Simulation summary

ωB97X-D3(BJ) predicts that gaseous AlMe2(OPh)⁻ (doublet, anion of: dimethyl(phenoxo)aluminium) has a zero-point vibrational energy (ZPVE) of 4.494 eV. ωB97X-D3(BJ) predicts that gaseous GeClI2⁺ (singlet, cation of: chlorodiiodogermyl radical) has a zero-point vibrational energy (ZPVE) of 0.088 eV.